Simulation summary

## the aqueous conversion of [RuO2F2(H2O)2] (octahedral, triplet) to [RuOF2(OH)2] (trigonal bipyramidal, singlet), balanced by liquid water
ωB97M-V/SMD//B3LYP-D4 with 12 explicit outer waters and a learned potential's vibrations results
remark: not checked against measurements; unsure by about 10 kJ/mol
change in standard Gibbs free energy at 25 °C: 49.0 kJ/mol

## aqueous conversion of [FeCl3(OH)]⁻ (tetrahedral, sextet) to [FeCl3(OH)(H2O)]⁻ (trigonal bipyramidal, sextet), balanced by liquid water
r²SCAN-D4/SMD//B3LYP-D4 with no outer waters results
remark: not checked against measurements
change in standard Gibbs free energy at 25 °C: 21.1 kJ/mol

## aqueous conversion of [Ti(PO4)(OH)3(H2O)]²⁻ (distorted octahedral, singlet, ligand bound by 2 phosphoryl O) to [TiO(HPO4)(OH)2]²⁻ (square pyramidal, singlet, ligand bound by 2 phosphoryl O, protonated at phosphoryl O), balanced by liquid water; ligand, in any protonation state: phosphate
r²SCAN-D4/SMD//B3LYP-D4 with no outer waters results
remark: not checked against measurements
change in standard Gibbs free energy at 25 °C: 7.3 kJ/mol

## the aqueous conversion of [In(C4H5O6)(H2O)5]²⁺ (octahedral, singlet, ligand bound by 1 carboxyl O, protonated at alcohol O ×2 and carboxyl O) to [In(C4H5O6)(H2O)6]²⁺ (pentagonal bipyramidal, singlet, ligand bound by 1 carboxyl O, protonated at alcohol O ×2 and carboxyl O), balanced by liquid water; ligand, in any protonation state: L-tartrate
ωB97M-V/SMD//B3LYP-D4 with 12 explicit outer waters and a learned potential's vibrations results
remark: not checked against measurements; unsure by about 10 kJ/mol
change in standard Gibbs free energy at 25 °C: 9.0 kJ/mol